Computed values

WC gives cubic LaPd₂Y in Fm3̄m a calculated electronic band gap of 0.00 eV.